Computed values

[HSEsol] Cs2SrMnI2Br4 (I4/mmm, No. 139) (remark: doubtful: the cell and its end members may not have kept one structure): energy relative to the composition-weighted average of Cs2SrMnBr6 and Cs2SrMnI6 in their Fm-3m forms = 5.115 meV atom⁻¹